r²SCAN on HSE06 geometries predicts that C at the N position adjacent to S at the N position (C_N–S_N) in zinc blende boron nitride (charge +1, spin 1/2, about Cs symmetry, nucleus: B with 4 N at 1.56 to 1.58 Å, 3.97 Å from the atom with the most spin) has a boron-11 quadrupole coupling constant (QCC) of 0.31 MHz and a Voronoi atomic spin population ρ of 0.012 electrons.